* orthorhombic Zr3ZnS in Cmcm: DFT-r2SCAN formation energy -0.88 eV per atom
* RbPr(CO3)2 in C2/c: DFT-r2SCAN formation energy -2.28 eV per atom
* orthorhombic NiZrSnS3 in Cmcm: r²SCAN+rVV10 formation energy -1.05 eV per atom
* monoclinic Li2BaGeSe2S2 in C2: DFT-r2SCAN formation energy -1.39 eV per atom
* monoclinic C15H13N3 in P21: r²SCAN+rVV10 formation energy 0.03 eV per atom
* triclinic C6H7NO2 in P-1: r²SCAN+rVV10 formation energy -0.29 eV per atom
* monoclinic RuAuSb6 in C2/m: r²SCAN+rVV10 formation energy -0.11 eV per atom
* monoclinic BaSr2MgI8 in P2/m: r²SCAN+rVV10 formation energy -1.73 eV per atom
* cubic Cs2NaLuAt6 in Fm-3m: r²SCAN+rVV10 formation energy -1.39 eV per atom
* Y2NiRh4P3 in P-4m2: DFT-r2SCAN formation energy -1.08 eV per atom
* Fe2AsSe3 in Pm: DFT-r2SCAN formation energy -0.26 eV per atom
* rhombohedral NiRh4 in R-3m: DFT-r2SCAN formation energy 0.03 eV per atom
* orthorhombic ScMgGe in Pnma: DFT-r2SCAN formation energy -0.61 eV per atom
* orthorhombic LaCoNi in Imma: DFT-r2SCAN formation energy -0.10 eV per atom
* orthorhombic Pd4Ga in Fdd2: DFT-r2SCAN formation energy -0.34 eV per atom
* triclinic KNa2NbBr8 in P-1: r²SCAN+rVV10 formation energy -1.36 eV per atom
* monoclinic ZnPuF5 in C2/c: r²SCAN+U formation energy -3.44 eV per atom
* hexagonal Zr5Sn3Se in P63/mcm: DFT-r2SCAN formation energy -0.89 eV per atom
* orthorhombic cerium ultraphosphate in Pmna: r²SCAN+U formation energy -2.64 eV per atom
* monoclinic La6Ir3Se in P21/m: DFT-r2SCAN formation energy -1.01 eV per atom
* tetragonal NaIrIn5 in P4/mmm: DFT-r2SCAN formation energy -0.24 eV per atom
* cubic Cs2NaPuAt6 in Fm-3m: r²SCAN+rVV10 formation energy -1.32 eV per atom
* rhombohedral Cr4SbSe8 in R-3m: DFT-r2SCAN formation energy -0.63 eV per atom
* tetragonal Co14NiIr in P4/mmm: DFT-r2SCAN formation energy 0.01 eV per atom